| formula | space group | case | method | remark | result |
|---|---|---|---|---|---|
| Al2Zr3 | P42/mnm, #136 | - | HSE06 | - | density of states within about 0.4 eV of the Fermi energy 0.752 states/eV per atom |
| Cs2WClBr5 | I4mm | neutral W interstitial, 36-atom cell | HSE06 | - | density of states within about 0.4 eV of the Fermi energy 0.429 states/eV per atom |
| GeHf2Sb | R3m, #160 | neutral nitrogen interstitial, periodic cell with 28 atoms | HSE06 | - | density of states within about 0.4 eV of the Fermi energy 0.359 states/eV per atom |
| Au5PtSb6Sn6 | R3, #146 | dopants on nearby sites | HISS | - | density of states within about 0.4 eV of the Fermi energy 0.395 states/eV per atom |
| AgLa2Mg4Pt | Amm2, #38 | neutral lanthanum vacancy (next to 3 Ag and 10 Mg), periodic cell with 32 atoms | PBEsol | - | density of states within about 0.4 eV of the Fermi energy 0.608 states/eV per atom |
| Au9AgIn2 | P4/mmm | - | OFR2 | - | density of states within about 0.4 eV of the Fermi energy 0.317 states/eV per atom |
| AgBiSn | R-3m, #166 | neutral silver-on-tin antisite, periodic cell with 24 atoms | optB88-vdW | - | density of states within about 0.4 eV of the Fermi energy 0.262 states/eV per atom |
| Mo2ReSe8Ta | Pmm2, #25 | neutral molybdenum vacancy (site 1 of 2), periodic cell with 24 atoms | MS-B86bl | - | density of states within about 0.4 eV of the Fermi energy 0.414 states/eV per atom; spin polarization P close to the Fermi level 4.84 %; maximum local spin moment 0.097 Bohr magnetons |
| CrO4Sn | I-4m2, #119 | neutral chromium-on-tin antisite, periodic cell with 30 atoms | r2SCAN | - | density of states within about 0.4 eV of the Fermi energy 0.209 states/eV per atom; spin polarization P close to the Fermi level 100 %; total magnetic moment per cell 12 Bohr magnetons; maximum local spin moment 1.993 Bohr magnetons |
| Al5Co2 | P63/mmc, #194 | platinum-on-cobalt substitution (12-fold site), substitution level 1/8 | revTPSS | - | density of states within about 0.4 eV of the Fermi energy 0.272 states/eV per atom |
| Ni3Au2CuSn6 | P-31m | neutral Ni-on-Au antisite, 36-atom cell | vdW-DF-C09 | - | density of states within about 0.4 eV of the Fermi energy 0.454 states/eV per atom |
| IrPdSi | F-43m, #216 | - | HSE06 | - | density of states within about 0.4 eV of the Fermi energy 0.303 states/eV per atom |
| Si5Sn3 | P3m1, #156 | neutral tin vacancy (next to 4 Sn), periodic cell with 32 atoms | LDA | doubtful | density of states within about 0.4 eV of the Fermi energy 0.229 states/eV per atom |
| In7Sn5 | Pmm2 | Al substituting for Sn (next to 6 In and 6 Sn), 10% Al | r2SCAN | doubtful | density of states within about 0.4 eV of the Fermi energy 0.408 states/eV per atom |
| CaRh3GaGe | P-6m2 | neutral Ga-on-Ge antisite, 36-atom cell | HSE06 | - | density of states within about 0.4 eV of the Fermi energy 0.357 states/eV per atom |
| As2GaSe3Y6 | C2/m, #12 | neutral carbon interstitial, periodic cell with 36 atoms | r2SCAN | - | density of states within about 0.4 eV of the Fermi energy 0.251 states/eV per atom |
| ScPt5Pd2 | C2/m | - | HSE12s | - | density of states within about 0.4 eV of the Fermi energy 0.673 states/eV per atom |
| Al3Nb2Ru | P63/mmc, #194 | - | LDA (VWN) | doubtful: the average over energy may be far from the value at the Fermi level itself, and can even change the other way | density of states within about 0.4 eV of the Fermi energy 0.672 states/eV per atom |
| VHfTaC3 | P3m1 | neutral Ta-on-V antisite, 24-atom cell | MVS | - | density of states within about 0.4 eV of the Fermi energy 0.291 states/eV per atom |
| AlCTi3 | Pm-3m, #221 | - | r²SCAN+rVV10+SOC | - | density of states within about 0.4 eV of the Fermi energy 0.630 states/eV per atom |
| Bi4InTe7 | P-3m1, #164 | tungsten-on-bismuth substitution (site 1 of 2), 25% W substitution | HSE06+D3(BJ) | - | density of states within about 0.4 eV of the Fermi energy 0.304 states/eV per atom |
| AuNi5Se8 | I-4m2, #119 | tellurium-on-selenium substitution (next to 1 Au and 3 Ni), substitution level 1/16 | r²SCAN+SOC | - | density of states within about 0.4 eV of the Fermi energy 0.600 states/eV per atom |
| CoIr3La2Si4 | P-4m2, #115 | barium-on-lanthanum substitution, substitution level 1/6 | HSE06 | - | density of states within about 0.4 eV of the Fermi energy 0.299 states/eV per atom |
| Co3Ir3NbW | Amm2, #38 | zinc-on-cobalt substitution (site 2 of 2), substitution level 1/12 | PBEsol | - | density of states within about 0.4 eV of the Fermi energy 0.700 states/eV per atom; spin polarization P close to the Fermi level -1.49 %; total magnetic moment per cell 2.113 Bohr magnetons; maximum local spin moment 0.442 Bohr magnetons |
| Al2AsP | P-6m2, #187 | silicon-on-arsenic substitution, substitution level 1/9 | rev-vdW-DF2 | - | density of states within about 0.4 eV of the Fermi energy 0.227 states/eV per atom |
| Ir4Mg8Sr | I4/mmm, #139 | neutral native magnesium interstitial, periodic cell with 52 atoms | SCAN+rVV10 | - | density of states within about 0.4 eV of the Fermi energy 0.587 states/eV per atom |
| Au6CrIn | P4/mmm, #123 | neutral gold-on-indium antisite, periodic cell with 32 atoms | r2SCAN | not the ground state | density of states within about 0.4 eV of the Fermi energy 0.357 states/eV per atom; spin polarization P close to the Fermi level 3.59 %; total magnetic moment per cell 17.18 Bohr magnetons; maximum local spin moment 4.004 Bohr magnetons |
| ZrTa2Pt2Se10 | P3m1 | - | PBEsol | - | density of states within about 0.4 eV of the Fermi energy 0.331 states/eV per atom |
| B20 NiSi | P213 | Sn substituting for Si, 6.25% Sn | PBEsol | - | density of states within about 0.4 eV of the Fermi energy 0.373 states/eV per atom |
| Al7Ti | Fm-3m, #225 | neutral titanium-on-aluminum antisite (next to 10 Al and 2 Ti), periodic cell with 32 atoms | r²SCAN+rVV10 | - | density of states within about 0.4 eV of the Fermi energy 0.537 states/eV per atom |
| C8Hf3NbTa4 | Cm, #8 | neutral hafnium vacancy (site 3 of 3), periodic cell with 48 atoms | PBEsol | - | density of states within about 0.4 eV of the Fermi energy 0.261 states/eV per atom |
| Pt | Fm-3m | Nb substituting for Pt, 3.7% Nb | LDA | - | density of states within about 0.4 eV of the Fermi energy 1.302 states/eV per atom |